Task: estimate the r2SCAN+rVV10 result for Cl6Li2Se in R-3.
Answer: m*_DOS (electrons) 9.5 m_e, effective density of states at the conduction band edge at 300 K 7.4e+20 cm^-3, gap to the next-higher conduction band 0.00 eV, hole effective mass mh* 5.2 m_e, effective hole mass for density of states calculations 15 m_e and valence band effective density of states Nv at 300 K 1.5e+21 cm^-3

Q: What does DFT (r2SCAN) give for CuO8RbS2 in P-1?
A: The m*_DOS (electrons) is 18 m_e, the effective density of states at the conduction band edge at 300 K is 1.9e+21 cm^-3, the hole effective mass mh* is 7.6 m_e, the effective hole mass for density of states calculations is 12 m_e, the valence band effective density of states Nv at 300 K is 1e+21 cm^-3 and the energy spacing of the two uppermost valence bands is 0.05 eV.

Task: estimate the r2SCAN+rVV10 result for AlBaLaS4 in P21/m.
Answer: m*_DOS (electrons) 0.74 m_e, effective density of states at the conduction band edge at 300 K 1.6e+19 cm^-3, gap to the next-higher conduction band 0.94 eV, hole effective mass mh* 0.75 m_e, effective hole mass for density of states calculations 1.7 m_e and valence band effective density of states Nv at 300 K 5.5e+19 cm^-3

Q: What does DFT (r2SCAN) give for AlBCu2S4 in I-4?
A: The m*_DOS (electrons) is 0.49 m_e, the effective density of states at the conduction band edge at 300 K is 8.7e+18 cm^-3, the gap to the next-higher conduction band is 0.70 eV, the hole effective mass mh* is 1.5 m_e, the effective hole mass for density of states calculations is 1.7 m_e and the valence band effective density of states Nv at 300 K is 5.8e+19 cm^-3.

Task: estimate the DFT (r2SCAN) result for BaAg2SiO4 in I222.
Answer: m*_DOS (electrons) 0.38 m_e, effective density of states at the conduction band edge at 300 K 5.8e+18 cm^-3, gap to the next-higher conduction band 2.59 eV, hole effective mass mh* 1.1 m_e, effective hole mass for density of states calculations 1.1 m_e and valence band effective density of states Nv at 300 K 2.9e+19 cm^-3

Task: estimate the DFT (r2SCAN) result for Nd6CdSi2S14 in P3.
Answer: m*_DOS (electrons) 1.4 m_e, effective density of states at the conduction band edge at 300 K 4.3e+19 cm^-3, gap to the next-higher conduction band 0.50 eV, hole effective mass mh* 2.6 m_e, effective hole mass for density of states calculations 4.9 m_e and valence band effective density of states Nv at 300 K 2.7e+20 cm^-3

Task: estimate the r2SCAN+rVV10 result for K2PbS4Zn2 in C2/m.
Answer: m*_DOS (electrons) 0.85 m_e, effective density of states at the conduction band edge at 300 K 2e+19 cm^-3, gap to the next-higher conduction band 0.58 eV, hole effective mass mh* 1.1 m_e, effective hole mass for density of states calculations 2.6 m_e and valence band effective density of states Nv at 300 K 1.1e+20 cm^-3

Task: estimate the r2SCAN+U result for Fe2O8Ra3 in R-3m.
Answer: m*_DOS (electrons) 6.2 m_e, effective density of states at the conduction band edge at 300 K 3.9e+20 cm^-3, CB1–CB2 separation within the CBM spin channel 0.30 eV, hole effective mass mh* 1.7 m_e, effective hole mass for density of states calculations 3.4 m_e and valence band effective density of states Nv at 300 K 1.5e+20 cm^-3

Q: What does r2SCAN+rVV10 give for vanadium pentafluoride (VF5) in P212121?
A: The m*_DOS (electrons) is 16 m_e, the effective density of states at the conduction band edge at 300 K is 1.6e+21 cm^-3, the gap to the next-higher conduction band is 0.00 eV, the hole effective mass mh* is 34 m_e, the effective hole mass for density of states calculations is 39 m_e and the valence band effective density of states Nv at 300 K is 6e+21 cm^-3.

Q: What does DFT (r2SCAN) give for AgO4P in C2/c?
A: The m*_DOS (electrons) is 6.5 m_e, the effective density of states at the conduction band edge at 300 K is 4.2e+20 cm^-3, the gap to the next-higher conduction band is 0.41 eV, the hole effective mass mh* is 4.2 m_e, the effective hole mass for density of states calculations is 8.8 m_e and the valence band effective density of states Nv at 300 K is 6.5e+20 cm^-3.

Q: What does r2SCAN+U give for Fe2O9Sr3Te in P-3m1?
A: The m*_DOS (electrons) is 3.1 m_e, the effective density of states at the conduction band edge at 300 K is 1.4e+20 cm^-3, the CB1–CB2 separation within the CBM spin channel is 0.12 eV, the hole effective mass mh* is 2.6 m_e, the effective hole mass for density of states calculations is 7.0 m_e and the valence band effective density of states Nv at 300 K is 4.7e+20 cm^-3.

Task: estimate the r2SCAN+rVV10 result for Cl4KMgRb in I4mm.
Answer: m*_DOS (electrons) 0.42 m_e, effective density of states at the conduction band edge at 300 K 6.8e+18 cm^-3, gap to the next-higher conduction band 0.93 eV, hole effective mass mh* 3.8 m_e, effective hole mass for density of states calculations 5.7 m_e and valence band effective density of states Nv at 300 K 3.4e+20 cm^-3

Task: estimate the r2SCAN+U result for BaFe2Nb4O14 in P-1.
Answer: m*_DOS (electrons) 16 m_e, effective density of states at the conduction band edge at 300 K 1.7e+21 cm^-3, CB1–CB2 separation within the CBM spin channel 0.00 eV, hole effective mass mh* 13 m_e, effective hole mass for density of states calculations 11 m_e and valence band effective density of states Nv at 300 K 9.6e+20 cm^-3

Task: estimate the DFT (r2SCAN) result for La2PdScO6 in C2/m.
Answer: m*_DOS (electrons) 3.3 m_e, effective density of states at the conduction band edge at 300 K 1.5e+20 cm^-3, CB1–CB2 separation within the CBM spin channel 0.17 eV, hole effective mass mh* 8.8 m_e, effective hole mass for density of states calculations 11 m_e and valence band effective density of states Nv at 300 K 9.3e+20 cm^-3

Q: What does DFT (r2SCAN) give for CsF7Rb2Ti in P4/mbm?
A: The m*_DOS (electrons) is 38 m_e, the effective density of states at the conduction band edge at 300 K is 6e+21 cm^-3, the gap to the next-higher conduction band is 0.00 eV, the hole effective mass mh* is 2.4 m_e, the effective hole mass for density of states calculations is 11 m_e and the valence band effective density of states Nv at 300 K is 9.2e+20 cm^-3.

Q: What does DFT (r2SCAN) give for BaBi6O20P4 in P-1?
A: The m*_DOS (electrons) is 2.1 m_e, the effective density of states at the conduction band edge at 300 K is 7.5e+19 cm^-3, the gap to the next-higher conduction band is 0.45 eV, the hole effective mass mh* is 4.7 m_e, the effective hole mass for density of states calculations is 6.2 m_e and the valence band effective density of states Nv at 300 K is 3.9e+20 cm^-3.

Q: What does DFT (r2SCAN) give for Ge2O8PaY in I-4m2?
A: The m*_DOS (electrons) is 30 m_e, the effective density of states at the conduction band edge at 300 K is 4.2e+21 cm^-3, the gap to the next-higher conduction band is 0.00 eV, the hole effective mass mh* is 2.2 m_e, the effective hole mass for density of states calculations is 13 m_e and the valence band effective density of states Nv at 300 K is 1.2e+21 cm^-3.

Q: What does DFT (r2SCAN) give for HfLiNO in P4/mmm?
A: The m*_DOS (electrons) is 0.29 m_e, the effective density of states at the conduction band edge at 300 K is 3.9e+18 cm^-3, the gap to the next-higher conduction band is 4.81 eV, the hole effective mass mh* is 0.22 m_e, the effective hole mass for density of states calculations is 0.62 m_e and the valence band effective density of states Nv at 300 K is 1.2e+19 cm^-3.

Q: What does r2SCAN+rVV10 give for Ag2Br2CsI in P21/m?
A: The m*_DOS (electrons) is 0.40 m_e, the effective density of states at the conduction band edge at 300 K is 6.3e+18 cm^-3, the gap to the next-higher conduction band is 1.57 eV, the hole effective mass mh* is 1.7 m_e, the effective hole mass for density of states calculations is 2.8 m_e and the valence band effective density of states Nv at 300 K is 1.2e+20 cm^-3.

Q: What does r2SCAN+rVV10 give for Cl5CsEu2 in I4/mcm?
A: The m*_DOS (electrons) is 0.83 m_e, the effective density of states at the conduction band edge at 300 K is 1.9e+19 cm^-3, the CB1–CB2 separation within the CBM spin channel is 0.58 eV, the energy separation to the opposite-spin conduction band minimum is 0.67 eV, the effective hole mass for density of states calculations is 49 m_e and the valence band effective density of states Nv at 300 K is 8.6e+21 cm^-3.

Q: What does DFT (r2SCAN) give for EuO9Si3Sn in P-6c2?
A: The m*_DOS (electrons) is 0.43 m_e, the effective density of states at the conduction band edge at 300 K is 7e+18 cm^-3, the CB1–CB2 separation within the CBM spin channel is 1.50 eV, the energy separation to the opposite-spin conduction band minimum is 0.11 eV, the effective hole mass for density of states calculations is 34 m_e and the valence band effective density of states Nv at 300 K is 4.9e+21 cm^-3.

Q: What does DFT (r2SCAN) give for MgSO4 in Cmcm?
A: The m*_DOS (electrons) is 0.50 m_e, the effective density of states at the conduction band edge at 300 K is 8.9e+18 cm^-3, the gap to the next-higher conduction band is 1.84 eV, the hole effective mass mh* is 2.3 m_e, the effective hole mass for density of states calculations is 2.9 m_e and the valence band effective density of states Nv at 300 K is 1.3e+20 cm^-3.

Task: estimate the DFT (r2SCAN) result for BiF5Mg in C2/c.
Answer: m*_DOS (electrons) 2.7 m_e, effective density of states at the conduction band edge at 300 K 1.1e+20 cm^-3, gap to the next-higher conduction band 0.44 eV, hole effective mass mh* 4.1 m_e, effective hole mass for density of states calculations 5.8 m_e and valence band effective density of states Nv at 300 K 3.5e+20 cm^-3

Q: What does DFT (r2SCAN) give for Ba2O10P2U in P-1?
A: The m*_DOS (electrons) is 37 m_e, the effective density of states at the conduction band edge at 300 K is 5.7e+21 cm^-3, the gap to the next-higher conduction band is 0.01 eV, the hole effective mass mh* is 13 m_e, the effective hole mass for density of states calculations is 8.8 m_e and the valence band effective density of states Nv at 300 K is 6.5e+20 cm^-3.

Q: What does DFT (r2SCAN) give for BaCsF7Mg2 in P4/mmm?
A: The m*_DOS (electrons) is 0.55 m_e, the effective density of states at the conduction band edge at 300 K is 1e+19 cm^-3, the gap to the next-higher conduction band is 0.18 eV, the hole effective mass mh* is 7.0 m_e, the effective hole mass for density of states calculations is 17 m_e and the valence band effective density of states Nv at 300 K is 1.7e+21 cm^-3.

Task: estimate the DFT (r2SCAN) result for magnesium thiogallate (MgGa2S4) in I-42m.
Answer: m*_DOS (electrons) 0.25 m_e, effective density of states at the conduction band edge at 300 K 3.2e+18 cm^-3, gap to the next-higher conduction band 0.86 eV, hole effective mass mh* 1.2 m_e, effective hole mass for density of states calculations 7.1 m_e and valence band effective density of states Nv at 300 K 4.7e+20 cm^-3

Task: estimate the DFT (r2SCAN) result for Ag2HgGeSeS3 in Cm.
Answer: m*_DOS (electrons) 0.11 m_e, effective density of states at the conduction band edge at 300 K 8.6e+17 cm^-3, gap to the next-higher conduction band 2.33 eV, hole effective mass mh* 0.97 m_e, effective hole mass for density of states calculations 2.3 m_e and valence band effective density of states Nv at 300 K 8.6e+19 cm^-3

Task: estimate the r2SCAN+rVV10 result for BaTiSe3 in Cc.
Answer: m*_DOS (electrons) 0.83 m_e, effective density of states at the conduction band edge at 300 K 1.9e+19 cm^-3, gap to the next-higher conduction band 0.84 eV, hole effective mass mh* 0.68 m_e, effective hole mass for density of states calculations 0.83 m_e and valence band effective density of states Nv at 300 K 1.9e+19 cm^-3

Q: What does r2SCAN+rVV10 give for InSb3F18 in P-3c1?
A: The m*_DOS (electrons) is 0.75 m_e, the effective density of states at the conduction band edge at 300 K is 1.6e+19 cm^-3, the gap to the next-higher conduction band is 1.20 eV, the hole effective mass mh* is 16 m_e, the effective hole mass for density of states calculations is 17 m_e and the valence band effective density of states Nv at 300 K is 1.7e+21 cm^-3.

Task: estimate the DFT (r2SCAN) result for Na3AgHf2Se6 in C2/m.
Answer: m*_DOS (electrons) 1.0 m_e, effective density of states at the conduction band edge at 300 K 2.5e+19 cm^-3, gap to the next-higher conduction band 0.18 eV, hole effective mass mh* 0.64 m_e, effective hole mass for density of states calculations 0.70 m_e and valence band effective density of states Nv at 300 K 1.5e+19 cm^-3

Task: estimate the r2SCAN+U+rVV10 result for Cs3K3MnCl8 in R-3m.
Answer: m*_DOS (electrons) 0.33 m_e, effective density of states at the conduction band edge at 300 K 4.7e+18 cm^-3, CB1–CB2 separation within the CBM spin channel 1.06 eV, energy separation to the opposite-spin conduction band minimum 0.20 eV, hole effective mass mh* 38 m_e and effective hole mass for density of states calculations 15 m_e

Task: estimate the r2SCAN+rVV10 result for CuSrTe3Y in P21/m.
Answer: m*_DOS (electrons) 0.81 m_e, effective density of states at the conduction band edge at 300 K 1.8e+19 cm^-3, gap to the next-higher conduction band 0.47 eV, hole effective mass mh* 0.74 m_e, effective hole mass for density of states calculations 1.9 m_e and valence band effective density of states Nv at 300 K 6.6e+19 cm^-3